Simulation summary

## Al2ZnMgGeTe3 (Pc)
a calculation of effective masses (r2SCAN on HSE06's structure, without spin-orbit coupling) results
magnitude of the exchange splitting of the valence band edge: 0.00 eV

## Al3ScCaO7 (P-1)
a calculation of effective masses (r2SCAN on HSE06's structure, without spin-orbit coupling) results
magnitude of the exchange splitting of the valence band edge: 0.00 eV

## GaLiGe2N4 (I-4)
a calculation of effective masses (r2SCAN on HSE06's structure, without spin-orbit coupling) results
magnitude of the exchange splitting of the valence band edge: 0.00 eV